Calculated properties

According to HSE06 on r2SCAN+rVV10 geometries, wurtzite AlN with La on 8.33% of the cation sites ((0001) film at -2% biaxial strain, one quasi-random Al44La4N48 cell) (remark: this method missed its lab check) has a calculated band gap (counting any defect levels) of 4.29 eV.
According to DFT-LDA, antipolar o-HfO2 (Pbca) doped with 3.12 cat.% Sc and with F on 1.56% of the anion sites (zero pressure, one Hf31ScO63F SQS) (remark: not checked against measurements) has a calculated band gap (counting any defect levels) of 4.26 eV.
At the HSE level, Zn/Sn co-substituted wurtzite AlN with cation-site fractions of 8.33% Zn and 8.33% Sn (zero pressure, one Al40Zn4Sn4N48 SQS) (remark: this method missed its lab check) shows a calculated band gap (counting any defect levels) of 3.56 eV.
At the optB88-vdW//rev-vdW-DF2 level, tetragonal tungsten(VI) oxytetrafluoride in I4 (remark: has imaginary modes; on a k-mesh that can miss the band edges) shows a calculated band gap of 4.54 eV.